Calculated properties

Sb4Te5Se (space group Cm); r2SCAN+rVV10; shear modulus 20 GPa; modulus of elasticity in tension 49 GPa
La3PbI3 (space group I4132); r2SCAN+rVV10; shear modulus 16 GPa; modulus of elasticity in tension 41 GPa